First-principles data

[DFT-r2SCAN] Co2MgLa6 (101) in #71, nonmagnetic calculation: surface energy = 0.73 J/m²
[DFT-r2SCAN] Sc6GeS3 in C2/m, (10-1) surface: surface energy = 0.81 J/m²
[DFT-r2SCAN] InHo2 (21-30) in #194: surface energy = 1.08 J/m²
[DFT-r2SCAN] Fe5Si in P-3m1, (01-12) surface: surface energy = 2.28 J/m²
[DFT-r2SCAN] Zn12Mg4TeS15 (11-20) in #160: surface energy = 0.94 J/m²
[DFT-r2SCAN] Y8Sc7MoO24 in P-1, (11-1) surface: surface energy = 1.56 J/m²
[r²SCAN+rVV10] MgLu2Te4 (10-2) in #10: surface energy = 0.53 J/m²
[DFT-r2SCAN] double perovskite NbLuCa2O6 (10-1): surface energy = 1.25 J/m²